Sn2Ta3SbO12 (P1, triclinic) by r2SCAN → mean distance from Ta to its 6 nearest neighbours 2.007 Å
Li2Ta3Nb3O16 (C2) by r2SCAN → mean distance from Ta to its 6 nearest neighbours 2.001 Å, mean distance from Nb to its 6 nearest neighbours 2.010 Å
wolframite InTaO4 by r2SCAN → mean distance from Ta to its 6 nearest neighbours 2.002 Å